Calculated properties

Task: estimate the r2SCAN result for Al3GaLa4 (C2/m, #12).
Answer: average distance between Al and its 2 nearest neighbours 2.726 Å and average distance between Ga and its 2 nearest neighbours 2.730 Å

Task: estimate the PBEsol result for Mn6Al2GaB6 (C2/m).
Answer: average distance between Al and its 2 nearest neighbours 2.271 Å and average distance between Ga and its 2 nearest neighbours 2.304 Å